DFT results

## Sr2N (space group R-3m, rhombohedral), +2.4% uniaxial strain along [0001]
LDA (VWN) results
density of states N(E) averaged over approximately EF ± 0.2 eV: 0.311 states/eV per atom
mean magnitude of the group velocity on the Fermi surface: 4.786 10⁵ m/s

## Zn5Sn (space group R32, rhombohedral), at 5 GPa
GGA-PBEsol results
density of states N(E) averaged over approximately EF ± 0.2 eV: 0.269 states/eV per atom